Task: estimate the QSGW result for CdAlSbTe in R3m.
Answer: smallest direct gap from quasiparticle self-consistent GW 2.14 eV

Q: What does QSGW give for CaAu2O4 in I41/a?
A: The smallest direct gap from quasiparticle self-consistent GW is 4.32 eV.

Q: What does QSGW give for HfAsH in P-6m2?
A: The smallest direct gap from quasiparticle self-consistent GW is 0.42 eV.

Q: What does QSGW give for Ga2Te3 (gallium(III) telluride) in Cc?
A: The smallest direct gap from quasiparticle self-consistent GW is 2.05 eV.

Q: What does QSGW give for MgTiF6 (magnesium hexafluorotitanate) in R-3?
A: The smallest direct gap from quasiparticle self-consistent GW is 11.29 eV.

Task: estimate the QSGW result for α-tin tungstate.
Answer: smallest direct gap from quasiparticle self-consistent GW 3.03 eV
In the lab, SnWO4 (β (cubic), P213) shows a band gap of 2.7 eV (direct, approximate).

Q: What does QSGW give for rock-salt lead selenide in Fm-3m?
A: The smallest direct gap from quasiparticle self-consistent GW is 0.99 eV.
Measurements on it find a smallest direct gap of 0.29 eV (rocksalt, 300 K).